We ran optB88-vdW//r2SCAN+rVV10 on H2 adsorbed on β-Si3N4(0001) with 6.0 OH and 6.0 NH per nm², carrying the product of O-H* + MoCp2H2 → O-MoH(C5H5)2* + H2 (1.50 nm² cell) (remark: not checked against measurements; the slab has a lower form) and found that its molecular adsorption energy, E(surface + molecule) − E(surface) − E(molecule) is -0.10 eV. We ran rev-vdW-DF2//r2SCAN+rVV10 on tetrakis(dimethylamido)hafnium adsorbed on a full inhibitor layer of 1-octanethiol (bound by OctSH → C8H17S* + ½ H2; 5.7 per nm²) on Ru(0001) (clean surface) (1.57 nm² cell) (remark: not checked against measurements) and found that its molecular adsorption energy, E(surface + molecule) − E(surface) − E(molecule) is -0.44 eV. We ran ωB97M-V//r2SCAN+rVV10 on bis(N,N'-diisopropylacetamidinato)manganese adsorbed on a-SiO2 with an OH site density of 4.1 sites/nm² (1.45 nm² cell) (remark: not checked against measurements; one patch of a glass that a learned potential made; the slab has a lower form) and found that its molecular adsorption energy, E(surface + molecule) − E(surface) − E(molecule) is -1.85 eV. When HfCl4 adsorbed on a full inhibitor layer of 1-octanethiol (bound by OctSH → C8H17S* + ½ H2; 6.1 per nm²) on W(110) (clean surface) (1.48 nm² cell) is calculated with r2SCAN+rVV10 (remark: not checked against measurements), the molecular adsorption energy, E(surface + molecule) − E(surface) − E(molecule) is -0.29 eV. When diethylzinc adsorbed on a full inhibitor layer of butanethiol (bound by BuSH + OH* → C4H9S* + H2O; 3.3 per nm²), less one molecule per cell, on a-HfO2 with an OH site density of 6.7 sites/nm² (1.19 nm² cell) is calculated with r2SCAN+rVV10 (remark: not checked against measurements; one patch of a glass that a learned potential made), the molecular adsorption energy, E(surface + molecule) − E(surface) − E(molecule) is -0.77 eV. We ran optB88-vdW//r2SCAN+rVV10 on MoCl5 adsorbed on a full inhibitor layer of (dimethylamino)trimethylsilane (bound by SiMe3(NMe2) + H* → SiC3H9* + C2H7N; 3.3 per nm²) on Si0.5Ge0.5(100) with Si–Ge dimers each carrying OH on the Si and H on the Ge, the OH alternating sides along the row (1.22 nm² cell) (remark: not checked against measurements; one random arrangement of the alloy) and found that its molecular adsorption energy, E(surface + molecule) − E(surface) − E(molecule) is -0.90 eV. When H2 adsorbed on a full inhibitor layer of (dimethylamino)dimethyl(octyl)silane (bound by SiMe2(nOct)(NMe2) + H* → SiC10H23* + C2H7N; 2.7 per nm²) on a-Al2O3 with an OH site density of 7.2 sites/nm² (1.11 nm² cell) is calculated with HSE06-D3(BJ)//r2SCAN+rVV10 (remark: r2SCAN+rVV10 missed its lab check on layers' densities and losses; includes a surface proton's move; one patch of a glass that a learned potential made; the slab has a lower form), the molecular adsorption energy, E(surface + molecule) − E(surface) − E(molecule) is -0.17 eV. We ran rev-vdW-DF2//r2SCAN+rVV10 on MoO2Cl2 adsorbed on Si(100)-(2×1), with one NH2 and one H on each dimer, and every NH2 on the same side of the row (1.18 nm² cell) (remark: not checked against measurements) and found that its molecular adsorption energy, E(surface + molecule) − E(surface) − E(molecule) is -1.08 eV. When tricarbonyl(trimethylenemethane)ruthenium adsorbed on a full inhibitor layer of (dimethylamino)trimethylsilane (bound by SiMe3(NMe2) → SiC5H14N* + ½ H2; 1.9 per nm²) on bare Cu(110) (1.08 nm² cell) is calculated with rev-vdW-DF2//r2SCAN+rVV10 (remark: not checked against measurements), the molecular adsorption energy, E(surface + molecule) − E(surface) − E(molecule) is -0.54 eV. We ran optB88-vdW//r2SCAN+rVV10 on bis(ethylcyclopentadienyl)ruthenium adsorbed on a full inhibitor layer of butanethiol (bound by BuSH + OH* → C4H9S* + H2O; 4.1 per nm²) on Mo native oxide, modeled as a-MoO3 with 4.1 OH/nm² (1.46 nm² cell) (remark: not checked against measurements; one patch of a glass that a learned potential made) and found that its molecular adsorption energy, E(surface + molecule) − E(surface) − E(molecule) is -1.21 eV. When (ethylcyclopentadienyl)(pyrrolyl)ruthenium adsorbed on a full inhibitor layer of acetic acid (bound by AcOH → C2H3O2* + ½ H2; 5.6 per nm²) on clean (100) surface of TiN (1.78 nm² cell) is calculated with rev-vdW-DF2//r2SCAN+rVV10 (remark: not checked against measurements; its electronic state is in doubt), the molecular adsorption energy, E(surface + molecule) − E(surface) − E(molecule) is -0.46 eV. We ran rev-vdW-DF2//r2SCAN+rVV10 on bis(ethylcyclopentadienyl)ruthenium adsorbed on a full inhibitor layer of butylphosphonic acid (bound by BuPO3H2 + OH* → PC4H10O3* + H2O; 3.8 per nm²), less one molecule per cell, on disordered RuO2 layer on Ru(0001), with 3.8 OH per nm² (a model of ruthenium's native oxide) (1.57 nm² cell) (remark: not checked against measurements; its electronic state is in doubt; one patch of a glass that a learned potential made; the reference layer relaxed to a lower form) and found that its molecular adsorption energy, E(surface + molecule) − E(surface) − E(molecule) is -0.78 eV.